Crystal	Symmetry	Theory	Theoretical band gap in the presence of spin-orbit coupling [eV]
HfTa3N6	P2_1/m, #11	HSE06	0.00
SrThCu2Ge2	P-3m1	r²SCAN	0.00